First-principles data

1. RuNi₂Ga₃ [#123]: MACE-MPA-0 (machine-learned potential) energy of formation -0.4 eV/atom
2. Zr₂Mo₃Ir [#166], +4.5% shear strain between [11-20] and [1-100]: hybrid DFT (HSE06) lowest optical phonon at the zone centre (negative if imaginary) 112.4 cm⁻¹
3. K₂ScSbTe₃S [#6], +1.2% uniaxial strain along [001]: DFT (r2SCAN) energy relative to the unstrained cell 0.583 meV/atom, uniaxial stress, positive in tension 0.486 GPa
4. weberite-type La₃TaO₇, -1% uniaxial strain along [100]: DFT (r2SCAN) lowest optical phonon at the zone centre (negative if imaginary) -32.91 cm⁻¹, mean electronic relative permittivity 4.474, long-wavelength refractive index (mean over directions) 2.115
5. B2 TiRu [Pm-3m], +4.5% shear strain between [001] and [110]: DFT (r2SCAN) density of states within about 0.2 eV of the Fermi level 0.226 states/eV per atom, mean Fermi velocity 7.468 10⁵ m/s, energy relative to the unstrained cell 8.363 meV/atom, shear stress 4.097 GPa
6. Ca₂PdNiZn [#44], -1.5% biaxial strain in the (001) plane: DFT (r2SCAN) volume 20 Å³/atom
7. Cd4Zn4S7Se [P3m1]: DFT (r2SCAN) volume 23 Å³/atom
8. RaPbSO₆ [#149]: HISS+SOC calculated band gap 4.0 eV
9. Ti2LiAl3 [Cmmm]: DFT (PBEsol) volume 16 Å³/atom
10. CaGaAlS4 [P4/nbm], on the lattice of SrGaAlS4: hybrid DFT (HSE06) (remark: without LO-TO splitting) top optical phonon 494 cm-1
11. ScPtPdIn [F-43m]: hybrid DFT (HSE06) lowest optical phonon at the zone centre (negative if imaginary) 79.10 cm⁻¹
12. SrZnIn [#12]: PET-OMAD-S (machine-learned potential) highest zone-centre vibration of the computed cell 159.5 cm⁻¹
13. Ti₂Ru [#63]: DFT (PBEsol) electron-phonon coupling constant λ 0.506, electrons' mean free path at 300 K 6.536 nm
14. Ta₄C₃O [#221]: DFT (LDA) (remark: doubtful: it includes the strain energy of another functional's geometry) energy of mixing from TaC and TaO in the Fm-3m structure -46.81 meV/atom
15. Ta₂WTi [#225]: rSCAN (remark: doubtful) mean Fermi velocity 4.641 10⁵ m/s
16. RuAu [#129]: hybrid DFT (HSE06) lowest optical phonon at the zone centre (negative if imaginary) 61.54 cm⁻¹